Relaxed structures from a DFT study of an Al vacancy near the interface of pseudomorphic Al0.25Ga0.75N on GaN(0001)

They can include metastable forms and reference structures, such as a clean host or a free molecule. Learned potentials proposed many of the starting structures, and made any amorphous part.

A periodic cell (Al19Ga140N160, charge +1), relaxed in r2SCAN:
319
Lattice="12.7344 0 0 0 11.0283 0 0 0 25.7721" pbc="T T T"
N 3.183 1.817 0.642
N 0.005 1.819 0.69
N 6.361 1.819 0.69
N 9.55 1.82 0.66
N 1.597 4.568 0.683
N 4.769 4.568 0.683
N 7.954 4.573 0.702
N 11.146 4.573 0.702
N 0.003 7.329 0.661
N 3.183 7.33 0.704
N 6.363 7.329 0.661
N 9.55 7.335 0.71
N 1.593 10.092 0.701
N 4.773 10.092 0.701
N 7.959 10.09 0.71
N 11.141 10.09 0.71
Ga 1.597 0.904 1.333
Ga 4.768 0.904 1.333
Ga 7.961 0.906 1.333
Ga 11.139 0.906 1.333
Ga 3.183 3.647 1.332
Ga 0.003 3.656 1.339
Ga 6.362 3.656 1.339
Ga 9.55 3.652 1.335
Ga 1.587 6.41 1.332
Ga 4.778 6.41 1.332
Ga 7.952 6.416 1.337
Ga 11.148 6.416 1.337
Ga 0 9.164 1.336
Ga 3.183 9.17 1.344
Ga 6.365 9.164 1.336
Ga 9.55 9.172 1.353
N 1.594 0.909 3.287
N 4.772 0.909 3.287
N 7.958 0.911 3.288
N 11.141 0.911 3.288
N 0.001 3.665 3.29
N 3.183 3.661 3.285
N 6.364 3.665 3.29
N 9.55 3.664 3.289
N 1.589 6.42 3.287
N 4.776 6.42 3.287
N 7.956 6.423 3.291
N 11.144 6.423 3.291
N 0 9.177 3.29
N 3.183 9.178 3.294
N 6.365 9.177 3.29
N 9.55 9.18 3.301
Ga 0 1.828 3.931
Ga 3.183 1.827 3.935
Ga 6.366 1.828 3.931
Ga 9.55 1.828 3.934
Ga 1.592 4.583 3.931
Ga 4.774 4.583 3.931
Ga 7.958 4.584 3.93
Ga 11.142 4.584 3.93
Ga 0 7.341 3.935
Ga 3.183 7.339 3.929
Ga 6.365 7.341 3.935
Ga 9.55 7.341 3.933
Ga 1.591 10.099 3.931
Ga 4.775 10.099 3.931
Ga 7.956 10.1 3.932
Ga 11.144 10.1 3.932
N 0 1.835 5.887
N 3.183 1.836 5.889
N 6.366 1.835 5.887
N 9.55 1.835 5.889
N 1.591 4.592 5.887
N 4.774 4.592 5.887
N 7.958 4.592 5.887
N 11.142 4.592 5.887
N 0 7.35 5.89
N 3.183 7.35 5.886
N 6.366 7.35 5.89
N 9.55 7.349 5.89
N 1.591 10.108 5.887
N 4.774 10.108 5.887
N 7.957 10.108 5.889
N 11.143 10.108 5.889
Ga 1.59 0.917 6.527
Ga 4.775 0.917 6.527
Ga 7.957 0.918 6.528
Ga 11.142 0.918 6.528
Ga -0.001 3.674 6.527
Ga 3.183 3.675 6.528
Ga 6.366 3.674 6.527
Ga 9.55 3.674 6.527
Ga 1.592 6.431 6.527
Ga 4.774 6.431 6.527
Ga 7.958 6.431 6.527
Ga 11.142 6.431 6.527
Ga 0 9.19 6.527
Ga 3.183 9.189 6.527
Ga 6.366 9.19 6.527
Ga 9.55 9.189 6.527
N 1.591 0.926 8.485
N 4.774 0.926 8.485
N 7.957 0.926 8.486
N 11.142 0.926 8.486
N -0.001 3.681 8.487
N 3.183 3.683 8.485
N 6.366 3.681 8.487
N 9.55 3.682 8.486
N 1.591 6.44 8.485
N 4.774 6.44 8.485
N 7.957 6.438 8.485
N 11.142 6.438 8.485
N 0 9.198 8.485
N 3.183 9.198 8.487
N 6.365 9.198 8.485
N 9.55 9.198 8.488
Ga 0 1.843 9.125
Ga 3.183 1.845 9.12
Ga 6.365 1.843 9.125
Ga 9.55 1.844 9.123
Ga 1.591 4.603 9.121
Ga 4.774 4.603 9.121
Ga 7.959 4.601 9.123
Ga 11.141 4.601 9.123
Ga -0.001 7.361 9.118
Ga 3.183 7.36 9.121
Ga 6.367 7.361 9.118
Ga 9.55 7.358 9.12
Ga 1.59 10.119 9.124
Ga 4.775 10.119 9.124
Ga 7.957 10.118 9.123
Ga 11.143 10.118 9.123
N 0.002 1.849 11.088
N 6.364 1.849 11.088
N 3.183 1.855 11.079
N 9.55 1.85 11.082
N 1.591 4.611 11.082
N 4.774 4.612 11.082
N 7.959 4.608 11.085
N 11.141 4.608 11.085
N 3.183 7.369 11.083
N 6.367 7.371 11.076
N 9.55 7.364 11.08
N 12.733 7.37 11.076
N 1.59 10.13 11.086
N 4.775 10.13 11.086
N 7.955 10.127 11.085
N 11.145 10.127 11.085
Ga 1.597 0.939 11.727
Ga 4.768 0.939 11.727
Ga 7.957 0.936 11.724
Ga 11.142 0.936 11.724
Ga 0 3.689 11.712
Ga 3.183 3.692 11.713
Ga 6.365 3.689 11.712
Ga 9.55 3.688 11.72
Ga 7.956 6.449 11.714
Ga 11.143 6.449 11.714
Ga 1.588 6.451 11.712
Ga 4.777 6.451 11.712
Ga 0.002 9.208 11.719
Ga 3.183 9.21 11.711
Ga 6.364 9.208 11.719
Ga 9.55 9.205 11.705
N 1.635 0.969 13.702
N 4.73 0.969 13.702
N 7.982 0.961 13.695
N 11.117 0.961 13.695
N 0.003 3.691 13.67
N 3.182 3.672 13.678
N 6.361 3.691 13.67
N 9.55 3.659 13.687
N 1.559 6.476 13.677
N 4.806 6.476 13.677
N 7.925 6.471 13.68
N 11.174 6.471 13.68
N 0.006 9.185 13.688
N 3.182 9.222 13.669
N 6.359 9.185 13.688
N 9.55 9.212 13.658
Ga 0.01 1.854 14.313
Al 3.183 1.891 14.305
Ga 6.355 1.854 14.313
Al 9.55 1.857 14.29
Ga 1.595 4.622 14.288
Ga 4.77 4.623 14.288
Ga 7.956 4.614 14.292
Ga 11.143 4.614 14.292
Ga 3.183 7.379 14.281
Al 6.367 7.38 14.275
Ga 9.55 7.372 14.289
Al 12.733 7.38 14.275
Ga 1.595 10.144 14.31
Ga 4.771 10.144 14.31
Ga 7.958 10.13 14.296
Ga 11.141 10.13 14.296
N 3.183 1.95 16.232
N 9.55 1.851 16.192
N 3.183 7.422 16.236
N 6.37 7.391 16.171
N 9.55 7.406 16.249
N 12.729 7.391 16.17
N 0.033 1.881 16.295
N 6.332 1.881 16.295
N 1.559 4.621 16.252
N 4.806 4.622 16.252
N 7.92 4.591 16.256
N 11.179 4.591 16.256
N 1.633 10.148 16.288
N 4.732 10.148 16.288
N 7.988 10.114 16.257
N 11.111 10.114 16.257
Al 0.012 3.697 16.843
Al 6.353 3.697 16.843
Ga 1.58 6.485 16.835
Ga 4.786 6.485 16.835
Ga 7.95 6.457 16.843
Ga 11.149 6.457 16.843
Al 9.55 9.209 16.849
Ga 7.952 0.94 16.861
Ga 11.148 0.94 16.861
Ga 1.663 0.977 16.904
Ga 4.702 0.977 16.904
Ga 9.55 3.688 16.851
Ga 0.001 9.218 16.855
Al 3.182 9.21 16.854
Ga 6.364 9.218 16.855
Ga 3.183 3.784 16.952
N 0.067 3.682 18.733
N 6.298 3.681 18.733
N 3.182 9.155 18.739
N 9.55 9.207 18.743
N 7.936 0.959 18.823
N 11.164 0.959 18.823
N 9.55 3.645 18.808
N 1.551 6.485 18.788
N 4.814 6.486 18.788
N 7.921 6.458 18.8
N 11.178 6.458 18.8
N 0.014 9.178 18.815
N 6.351 9.179 18.815
N 1.883 0.942 18.95
N 4.481 0.942 18.951
Ga 1.688 4.615 19.327
Ga 4.677 4.615 19.326
Al 9.55 1.844 19.409
Ga 0.075 1.877 19.438
Ga 6.291 1.877 19.438
Ga 7.932 4.596 19.404
Ga 11.167 4.596 19.404
Ga 3.183 7.344 19.405
Al 6.369 7.36 19.408
Ga 9.55 7.362 19.409
Al 12.73 7.359 19.408
Ga 7.956 10.115 19.421
Ga 11.143 10.115 19.421
N 3.184 1.641 19.484
Ga 1.638 10.054 19.45
Ga 4.726 10.054 19.451
N 3.183 1.684 21.037
N 9.55 1.816 21.292
N 1.58 4.531 21.293
N 4.786 4.531 21.292
N 0 7.318 21.292
N 6.366 7.318 21.292
N 0.014 1.846 21.367
N 6.352 1.846 21.367
N 7.918 4.551 21.354
N 11.182 4.551 21.354
N 3.183 7.35 21.358
N 9.55 7.369 21.364
N 1.623 10.021 21.386
N 4.742 10.021 21.386
N 7.989 10.069 21.372
N 11.111 10.068 21.372
Ga 1.585 0.848 21.928
Ga 4.781 0.848 21.928
Ga 3.183 3.604 21.863
Al 0.01 3.654 21.948
Al 6.355 3.654 21.948
Ga 7.968 0.9 21.972
Ga 11.132 0.899 21.972
Ga 9.55 3.649 21.965
Ga 1.589 6.397 21.953
Ga 4.776 6.397 21.953
Ga 7.954 6.412 21.97
Ga 11.146 6.412 21.97
Al 3.183 9.133 21.997
Ga 6.379 9.139 21.985
Ga 12.721 9.139 21.985
Al 9.55 9.168 21.977
N 3.183 3.574 23.836
N 0.003 3.654 23.837
N 6.362 3.653 23.837
N 1.639 0.911 23.878
N 4.727 0.911 23.878
N 7.99 0.917 23.921
N 11.11 0.917 23.921
N 9.55 3.614 23.916
N 1.558 6.414 23.906
N 4.808 6.414 23.906
N 7.924 6.429 23.921
N 11.176 6.429 23.921
N 6.368 9.121 23.931
N 12.732 9.121 23.931
N 3.183 9.151 23.874
N 9.55 9.168 23.864
Ga 0.006 1.82 24.511
Al 3.183 1.804 24.52
Ga 6.36 1.82 24.512
Al 9.55 1.818 24.538
Ga 1.596 4.553 24.503
Ga 4.769 4.553 24.503
Ga 7.952 4.569 24.525
Ga 11.148 4.569 24.525
Al 0.001 7.32 24.538
Ga 3.183 7.316 24.53
Al 6.364 7.32 24.538
Ga 9.55 7.333 24.534
Ga 1.596 10.077 24.527
Ga 4.77 10.077 24.527
Ga 7.963 10.084 24.536
Ga 11.137 10.084 24.536

A periodic cell (Al19Ga140N160, charge +1), relaxed in r2SCAN:
319
Lattice="12.7344 0 0 0 11.0283 0 0 0 25.7721" pbc="T T T"
N 3.175 1.843 0.651
N 6.357 1.843 0.71
N 9.54 1.841 0.661
N 12.728 1.843 0.709
N 1.585 4.598 0.709
N 4.768 4.596 0.704
N 7.947 4.597 0.706
N 11.135 4.598 0.712
N 3.177 7.36 0.706
N 6.359 7.358 0.659
N 9.542 7.358 0.708
N 12.728 7.356 0.665
N 1.588 10.114 0.705
N 4.766 10.114 0.71
N 7.952 10.113 0.703
N 11.133 10.112 0.709
Ga 1.589 0.926 1.344
Ga 4.76 0.927 1.346
Ga 7.958 0.923 1.345
Ga 11.127 0.924 1.343
Ga 3.176 3.674 1.344
Ga 9.541 3.673 1.342
Ga 1.58 6.443 1.344
Ga 4.774 6.442 1.341
Ga 7.946 6.44 1.341
Ga 11.139 6.441 1.343
Ga 6.363 9.187 1.344
Ga 12.726 9.188 1.343
Ga 6.361 3.682 1.357
Ga 12.725 3.681 1.357
Ga 3.175 9.193 1.358
Ga 9.543 9.193 1.353
N 1.59 0.923 3.291
N 4.767 0.923 3.292
N 7.955 0.922 3.292
N 11.136 0.923 3.292
N 3.179 3.675 3.291
N 6.361 3.678 3.3
N 9.545 3.676 3.292
N 12.73 3.678 3.3
N 1.586 6.436 3.292
N 4.772 6.436 3.29
N 7.952 6.436 3.291
N 11.14 6.437 3.293
N 3.179 9.193 3.3
N 6.362 9.191 3.292
N 9.545 9.193 3.299
N 12.731 9.191 3.292
Ga 3.179 1.84 3.943
Ga 6.363 1.839 3.939
Ga 9.546 1.84 3.941
Ga 12.73 1.839 3.938
Ga 1.588 4.598 3.938
Ga 4.77 4.598 3.938
Ga 7.956 4.598 3.938
Ga 11.137 4.598 3.937
Ga 3.18 7.353 3.938
Ga 6.363 7.354 3.94
Ga 9.546 7.353 3.936
Ga 12.73 7.354 3.941
Ga 1.587 10.112 3.939
Ga 4.772 10.112 3.939
Ga 7.954 10.111 3.938
Ga 11.139 10.112 3.937
N -0.001 1.838 5.888
N 3.182 1.839 5.891
N 6.365 1.838 5.888
N 9.549 1.838 5.89
N 1.591 4.596 5.888
N 4.773 4.596 5.888
N 7.957 4.595 5.888
N 11.141 4.595 5.888
N 0 7.353 5.89
N 3.183 7.353 5.889
N 6.365 7.353 5.89
N 9.549 7.352 5.887
N 1.591 10.11 5.888
N 4.774 10.11 5.888
N 7.957 10.11 5.888
N 11.142 10.11 5.888
Ga 1.59 0.919 6.532
Ga 4.774 0.919 6.532
Ga 7.957 0.919 6.53
Ga 11.142 0.919 6.53
Ga -0.001 3.676 6.531
Ga 3.182 3.677 6.532
Ga 6.365 3.676 6.531
Ga 9.55 3.677 6.53
Ga 1.591 6.433 6.531
Ga 4.774 6.433 6.531
Ga 7.958 6.433 6.529
Ga 11.141 6.433 6.529
Ga -0.001 9.191 6.53
Ga 3.182 9.191 6.531
Ga 6.366 9.191 6.53
Ga 9.55 9.19 6.529
N 1.594 0.918 8.483
N 4.777 0.918 8.483
N 7.96 0.918 8.482
N 11.146 0.918 8.482
N 0.003 3.675 8.485
N 3.185 3.675 8.483
N 6.367 3.675 8.485
N 9.552 3.675 8.482
N 1.594 6.431 8.483
N 4.776 6.431 8.483
N 7.96 6.432 8.481
N 11.145 6.432 8.481
N 0.003 9.19 8.482
N 3.185 9.189 8.486
N 6.368 9.189 8.482
N 9.553 9.189 8.483
Ga 0.004 1.835 9.124
Ga 3.185 1.837 9.122
Ga 6.369 1.835 9.122
Ga 9.554 1.837 9.119
Ga 1.596 4.594 9.125
Ga 4.775 4.594 9.125
Ga 7.962 4.594 9.121
Ga 11.144 4.594 9.121
Ga 3.185 7.35 9.123
Ga 9.553 7.349 9.12
Ga 0.003 7.351 9.12
Ga 6.369 7.35 9.119
Ga 1.593 10.11 9.125
Ga 4.778 10.109 9.123
Ga 7.96 10.108 9.12
Ga 11.147 10.109 9.121
N 0.009 1.832 11.079
N 3.189 1.835 11.074
N 6.371 1.832 11.079
N 9.557 1.835 11.071
N 1.601 4.592 11.08
N 4.775 4.592 11.081
N 7.964 4.592 11.076
N 11.146 4.593 11.076
N 0.006 7.35 11.072
N 3.188 7.348 11.079
N 6.371 7.348 11.072
N 9.556 7.346 11.074
N 1.596 10.111 11.081
N 4.782 10.108 11.079
N 7.962 10.107 11.076
N 11.152 10.108 11.076
Ga 1.602 0.919 11.725
Ga 4.777 0.918 11.717
Ga 7.967 0.917 11.712
Ga 11.149 0.917 11.715
Ga 0.006 3.673 11.706
Ga 3.187 3.667 11.725
Ga 6.37 3.673 11.705
Ga 9.556 3.672 11.712
Ga 1.596 6.43 11.718
Ga 4.78 6.43 11.716
Ga 7.963 6.43 11.712
Ga 11.15 6.431 11.713
Ga 0.007 9.186 11.716
Ga 3.188 9.188 11.707
Ga 6.372 9.185 11.712
Ga 9.558 9.187 11.7
N 9.562 9.185 13.648
N 1.64 0.938 13.69
N 4.753 0.932 13.682
N 7.999 0.933 13.675
N 11.124 0.934 13.675
N 3.189 3.626 13.69
N 9.557 3.638 13.673
N 0.008 3.672 13.653
N 6.371 3.669 13.656
N 1.569 6.445 13.679
N 4.81 6.444 13.678
N 7.934 6.445 13.673
N 11.181 6.448 13.673
N 6.375 9.149 13.675
N 0.011 9.152 13.677
N 3.192 9.188 13.658
Ga 0.013 1.836 14.298
Al 3.201 1.829 14.308
Ga 6.375 1.83 14.283
Al 9.563 1.835 14.271
Ga 1.599 4.589 14.299
Ga 4.777 4.588 14.297
Ga 7.964 4.589 14.286
Ga 11.151 4.591 14.286
Al 0.008 7.349 14.276
Ga 3.19 7.349 14.292
Al 6.373 7.344 14.272
Ga 9.558 7.347 14.284
Ga 1.6 10.11 14.299
Ga 4.786 10.106 14.284
Ga 7.971 10.102 14.28
Ga 11.153 10.106 14.287
N 3.228 1.814 16.23
N 9.566 1.836 16.166
N 7.928 4.566 16.248
N 11.176 4.575 16.245
N 0.006 7.35 16.171
N 6.375 7.341 16.166
N 9.555 7.38 16.244
N 8.006 10.083 16.238
N 11.123 10.09 16.246
N 0.018 1.875 16.253
N 6.385 1.861 16.253
N 1.569 4.569 16.254
N 4.808 4.568 16.252
N 3.192 7.389 16.254
N 1.635 10.095 16.254
N 4.765 10.082 16.255
Ga 7.992 0.91 16.832
Ga 11.153 0.922 16.846
Al 0.004 3.676 16.845
Al 6.364 3.668 16.838
Ga 9.556 3.666 16.839
Ga 1.592 6.432 16.848
Ga 4.785 6.428 16.844
Ga 7.959 6.426 16.84
Ga 11.155 6.433 16.841
Ga 0.012 9.183 16.846
Al 3.19 9.193 16.841
Ga 6.392 9.166 16.833
Al 9.566 9.182 16.835
Ga 1.622 0.929 16.902
Ga 4.813 0.898 16.887
Ga 3.188 3.649 16.9
N 6.336 3.625 18.738
N 12.718 3.691 18.743
N 3.217 9.239 18.74
N 9.56 9.179 18.731
N 1.507 0.889 18.816
N 7.998 0.925 18.794
N 11.085 0.943 18.806
N 9.539 3.638 18.801
N 3.165 3.773 18.811
N 7.92 6.433 18.803
N 11.17 6.45 18.804
N 1.556 6.49 18.809
N 4.82 6.467 18.805
N 6.392 9.146 18.794
N 12.729 9.146 18.807
Ga 6.304 1.75 19.317
Ga 4.826 10.195 19.32
Al 9.538 1.843 19.393
Ga 12.718 1.858 19.392
Ga 1.57 4.612 19.391
Ga 4.768 4.593 19.389
Ga 7.935 4.566 19.396
Ga 11.133 4.596 19.401
Ga 9.546 7.348 19.398
Ga 3.197 7.378 19.39
Al 6.372 7.351 19.393
Al 12.723 7.359 19.397
Ga 1.596 10.115 19.391
Ga 7.984 10.098 19.387
Ga 11.141 10.112 19.393
N 3.213 1.817 19.89
N 3.064 1.902 21.077
N 6.335 1.872 21.312
N 9.531 1.851 21.289
N 6.365 7.356 21.288
N 12.715 7.357 21.294
N 4.735 10.114 21.314
N 12.701 1.894 21.369
N 1.528 4.599 21.368
N 4.802 4.589 21.364
N 7.906 4.572 21.359
N 11.157 4.582 21.366
N 3.18 7.405 21.36
N 9.539 7.391 21.362
N 1.613 10.088 21.366
N 7.987 10.095 21.354
N 11.099 10.098 21.362
Ga 1.412 0.84 22.006
Ga 4.942 0.82 22.036
Ga 7.973 0.921 21.951
Ga 11.093 0.924 21.968
Al 6.355 3.678 21.956
Ga 9.535 3.679 21.969
Al 12.707 3.692 21.98
Ga 3.162 3.87 22.005
Ga 7.949 6.433 21.965
Ga 11.131 6.438 21.971
Ga 1.566 6.476 21.967
Ga 4.783 6.468 21.966
Al 3.177 9.2 21.956
Ga 6.382 9.172 21.951
Al 9.544 9.188 21.965
Ga 12.703 9.171 21.969
N 6.356 3.673 23.849
N 3.181 9.198 23.849
N 1.618 0.949 23.906
N 4.723 0.947 23.915
N 7.975 0.946 23.909
N 11.095 0.944 23.923
N 3.171 3.637 23.905
N 9.538 3.641 23.924
N 12.721 3.684 23.867
N 1.549 6.462 23.922
N 4.801 6.457 23.92
N 7.913 6.457 23.92
N 11.167 6.46 23.926
N 6.352 9.159 23.908
N 9.54 9.195 23.858
N 12.726 9.157 23.924
Al 3.166 1.847 24.538
Al 9.537 1.845 24.54
Ga 6.373 1.861 24.548
Ga 12.708 1.859 24.543
Ga 1.561 4.606 24.542
Ga 4.785 4.601 24.536
Ga 7.947 4.599 24.53
Ga 11.128 4.603 24.538
Ga 3.176 7.36 24.532
Al 6.361 7.356 24.538
Ga 9.54 7.362 24.533
Al 12.722 7.357 24.544
Ga 1.59 10.097 24.537
Ga 4.76 10.09 24.548
Ga 7.955 10.111 24.528
Ga 11.126 10.11 24.535

A periodic cell (Al19Ga140N160, net moment 3 μB), relaxed in r2SCAN:
319
Lattice="12.7344 0 0 0 11.0283 0 0 0 25.7721" pbc="T T T"
N 3.169 1.836 0.647
N 6.348 1.836 0.694
N 9.537 1.838 0.676
N 12.722 1.836 0.714
N 1.585 4.587 0.69
N 4.754 4.587 0.687
N 7.943 4.594 0.716
N 11.131 4.592 0.718
N 12.723 7.346 0.67
N 3.172 7.352 0.705
N 6.352 7.351 0.66
N 9.538 7.352 0.716
N 1.581 10.105 0.711
N 4.76 10.111 0.698
N 7.946 10.104 0.714
N 11.128 10.105 0.721
Ga 1.586 0.919 1.335
Ga 4.755 0.921 1.331
Ga 7.945 0.92 1.334
Ga 11.124 0.92 1.344
Ga 3.17 3.665 1.332
Ga 6.348 3.673 1.335
Ga 9.537 3.67 1.344
Ga 12.726 3.676 1.345
Ga 1.578 6.428 1.33
Ga 4.767 6.429 1.326
Ga 7.939 6.436 1.339
Ga 11.135 6.434 1.343
Ga 3.174 9.187 1.345
Ga 6.351 9.182 1.334
Ga 12.723 9.179 1.341
Ga 9.536 9.187 1.355
N 1.586 0.918 3.289
N 4.763 0.918 3.286
N 7.949 0.919 3.29
N 11.132 0.918 3.297
N 3.174 3.67 3.286
N 6.356 3.674 3.289
N 9.542 3.673 3.297
N 12.728 3.675 3.296
N 1.582 6.429 3.287
N 4.769 6.429 3.284
N 7.947 6.433 3.293
N 11.136 6.433 3.296
N 3.176 9.188 3.295
N 6.356 9.186 3.289
N 9.541 9.189 3.304
N 12.727 9.185 3.295
Ga 3.175 1.836 3.934
Ga 6.357 1.836 3.928
Ga 9.541 1.836 3.936
Ga 12.727 1.836 3.931
Ga 1.585 4.593 3.931
Ga 4.766 4.592 3.927
Ga 7.949 4.593 3.929
Ga 11.135 4.593 3.933
Ga 3.176 7.347 3.926
Ga 6.357 7.35 3.932
Ga 9.542 7.349 3.935
Ga 12.728 7.349 3.935
Ga 1.584 10.107 3.93
Ga 4.767 10.108 3.929
Ga 7.948 10.108 3.931
Ga 11.136 10.107 3.934
N 3.18 1.837 5.886
N 6.363 1.836 5.883
N 9.547 1.836 5.889
N 12.731 1.837 5.886
N 1.588 4.593 5.885
N 4.771 4.593 5.882
N 7.955 4.593 5.885
N 11.139 4.593 5.888
N 3.179 7.35 5.882
N 6.363 7.351 5.886
N 9.547 7.35 5.889
N 12.731 7.35 5.888
N 1.588 10.108 5.885
N 4.771 10.108 5.884
N 7.954 10.108 5.886
N 11.139 10.108 5.888
Ga 1.588 0.918 6.525
Ga 4.772 0.918 6.524
Ga 7.955 0.918 6.525
Ga 11.14 0.918 6.527
Ga 3.18 3.675 6.525
Ga 6.363 3.674 6.524
Ga 9.547 3.675 6.526
Ga 12.731 3.674 6.527
Ga 1.589 6.431 6.525
Ga 4.771 6.431 6.522
Ga 7.955 6.431 6.524
Ga 11.139 6.431 6.527
Ga 3.18 9.188 6.523
Ga 6.363 9.189 6.524
Ga 9.548 9.189 6.526
Ga 12.731 9.189 6.526
N 1.592 0.919 8.478
N 4.776 0.918 8.478
N 7.961 0.919 8.479
N 11.144 0.918 8.481
N 0 3.675 8.482
N 3.184 3.676 8.478
N 6.368 3.675 8.479
N 9.553 3.675 8.481
N 1.591 6.432 8.478
N 4.775 6.431 8.475
N 7.961 6.431 8.477
N 11.144 6.432 8.482
N 0 9.19 8.479
N 3.183 9.189 8.479
N 6.368 9.19 8.478
N 9.553 9.19 8.483
Ga 0.001 1.836 9.121
Ga 3.184 1.838 9.115
Ga 6.369 1.836 9.117
Ga 9.554 1.837 9.12
Ga 1.593 4.595 9.12
Ga 4.776 4.595 9.117
Ga 7.962 4.594 9.119
Ga 11.143 4.594 9.123
Ga 3.184 7.349 9.115
Ga 6.369 7.349 9.111
Ga 9.552 7.35 9.119
Ga 0.001 7.353 9.119
Ga 1.591 10.11 9.117
Ga 4.777 10.108 9.117
Ga 7.961 10.11 9.116
Ga 11.146 10.11 9.123
N 0.007 1.835 11.077
N 3.188 1.839 11.067
N 6.374 1.833 11.072
N 9.56 1.837 11.075
N 1.596 4.596 11.075
N 4.78 4.595 11.071
N 7.967 4.593 11.074
N 11.147 4.596 11.079
N 3.188 7.347 11.068
N 6.374 7.348 11.062
N 9.557 7.349 11.075
N 0.005 7.356 11.072
N 1.592 10.114 11.071
N 4.781 10.108 11.073
N 7.967 10.113 11.071
N 11.153 10.114 11.081
Ga 1.599 0.921 11.718
Ga 4.779 0.921 11.709
Ga 7.968 0.921 11.717
Ga 11.152 0.923 11.726
Ga 0.006 3.672 11.713
Ga 3.189 3.677 11.713
Ga 6.373 3.673 11.704
Ga 9.557 3.674 11.719
Ga 1.595 6.434 11.715
Ga 4.782 6.434 11.711
Ga 7.963 6.431 11.713
Ga 11.151 6.434 11.717
Ga 0.008 9.192 11.723
Ga 3.181 9.188 11.696
Ga 6.379 9.184 11.7
Ga 9.559 9.19 11.704
N 3.175 9.188 13.641
N 1.637 0.941 13.679
N 4.75 0.934 13.669
N 8.002 0.94 13.68
N 11.133 0.943 13.692
N 3.193 3.646 13.668
N 9.561 3.641 13.679
N 0.009 3.667 13.662
N 6.377 3.668 13.651
N 7.939 6.446 13.672
N 1.567 6.453 13.671
N 4.814 6.455 13.667
N 11.184 6.452 13.677
N 6.389 9.149 13.653
N 0.014 9.164 13.687
N 9.565 9.191 13.652
Ga 4.785 10.09 14.245
Ga 0.029 1.836 14.325
Al 3.194 1.85 14.276
Ga 6.371 1.831 14.296
Al 9.567 1.841 14.287
Ga 1.601 4.598 14.297
Ga 4.787 4.597 14.292
Ga 7.965 4.59 14.297
Ga 11.155 4.595 14.297
Al 0.011 7.357 14.281
Ga 3.19 7.352 14.291
Al 6.377 7.35 14.272
Ga 9.559 7.352 14.291
Ga 1.605 10.124 14.312
Ga 7.972 10.109 14.286
Ga 11.153 10.113 14.3
N 9.577 1.841 16.182
N 3.203 1.869 16.171
N 1.559 4.589 16.236
N 4.834 4.583 16.232
N 6.385 7.35 16.163
N 0.007 7.37 16.174
N 3.188 7.387 16.247
N 9.559 7.39 16.248
N 4.758 10.027 16.178
N 8.006 10.094 16.241
N 6.364 1.848 16.266
N 0.056 1.864 16.309
N 7.935 4.567 16.255
N 11.186 4.579 16.254
N 1.642 10.127 16.29
N 11.123 10.102 16.259
Ga 4.738 0.855 16.826
Ga 4.794 6.435 16.849
Ga 7.959 6.433 16.848
Ga 11.159 6.444 16.848
Al 3.199 9.187 16.843
Ga 6.383 9.18 16.828
Al 9.562 9.194 16.849
Ga 7.982 0.923 16.853
Ga 11.166 0.93 16.871
Ga 1.696 0.96 16.927
Al 0.02 3.687 16.86
Ga 3.201 3.7 16.901
Al 6.365 3.659 16.854
Ga 9.562 3.674 16.858
Ga 1.592 6.44 16.856
Ga 0.012 9.198 16.856
N 6.371 3.649 18.747
N 3.203 9.219 18.738
N 9.56 9.204 18.743
N 8.055 0.949 18.804
N 11.172 0.963 18.833
N 0.004 3.701 18.751
N 9.559 3.655 18.817
N 3.182 3.847 18.762
N 1.542 6.519 18.807
N 4.84 6.494 18.8
N 7.924 6.467 18.807
N 11.174 6.469 18.807
N 6.37 9.203 18.79
N 12.732 9.183 18.816
N 1.765 0.98 19.052
Al 9.588 1.859 19.418
Ga 1.61 4.629 19.382
Ga 4.769 4.593 19.382
Ga 7.948 4.598 19.412
Ga 11.15 4.614 19.417
Ga 3.203 7.357 19.395
Al 6.367 7.385 19.404
Ga 9.549 7.37 19.41
Al 12.724 7.373 19.413
Ga 7.973 10.129 19.409
Ga 11.137 10.127 19.426
Ga 4.768 10.207 19.364
Ga 6.418 1.827 19.476
Ga 0.029 1.913 19.48
Ga 1.609 10.045 19.455
N 3.036 1.274 19.697
N 3.043 1.681 21.081
N 9.534 1.845 21.308
N 12.712 7.346 21.303
N 6.356 7.361 21.295
N 4.723 10.094 21.332
N 6.366 1.898 21.433
N 12.692 1.885 21.416
N 1.523 4.581 21.354
N 4.796 4.564 21.355
N 7.913 4.587 21.371
N 11.155 4.581 21.376
N 3.175 7.386 21.36
N 9.539 7.396 21.37
N 1.59 10.047 21.396
N 7.982 10.098 21.37
N 11.093 10.094 21.383
Ga 3.147 3.663 21.839
Ga 4.757 0.91 21.911
Ga 1.497 0.863 21.993
Ga 7.963 0.921 21.995
Ga 11.098 0.922 21.995
Al 6.355 3.699 21.986
Ga 9.532 3.676 21.981
Al 12.711 3.691 21.988
Ga 1.573 6.439 21.963
Ga 4.768 6.432 21.958
Ga 7.94 6.446 21.971
Ga 11.129 6.436 21.979
Al 3.172 9.179 21.969
Ga 6.355 9.191 21.957
Al 9.534 9.191 21.979
Ga 12.697 9.158 21.993
N 3.162 3.599 23.836
N 1.604 0.929 23.923
N 4.705 0.943 23.876
N 7.98 0.935 23.944
N 11.086 0.935 23.946
N 9.533 3.636 23.937
N 6.354 3.685 23.872
N 12.713 3.677 23.875
N 1.544 6.448 23.922
N 4.793 6.447 23.917
N 7.91 6.457 23.928
N 11.161 6.452 23.934
N 12.714 9.142 23.944
N 3.171 9.186 23.859
N 6.347 9.153 23.916
N 9.534 9.189 23.871
Al 3.162 1.832 24.521
Ga 6.343 1.844 24.509
Ga 12.711 1.845 24.538
Ga 1.583 4.58 24.503
Ga 4.749 4.58 24.499
Ga 7.94 4.598 24.538
Ga 11.127 4.594 24.541
Al 12.72 7.342 24.547
Ga 3.171 7.35 24.525
Al 6.348 7.351 24.532
Ga 9.535 7.356 24.537
Ga 1.581 10.092 24.535
Ga 4.754 10.111 24.516
Ga 7.945 10.102 24.536
Ga 11.119 10.102 24.545
Al 9.532 1.84 24.555
